Calculated properties

## tetragonal CaTiO$_3$ perovskite, -4.5% (001) biaxial strain
AM05 results
calculated min. direct gap: 2.234 eV
experiment: unstrained CaTiO3 (orthorhombic perovskite, Pnma): smallest direct gap = 3.5 eV (Gamma-Gamma, approximate)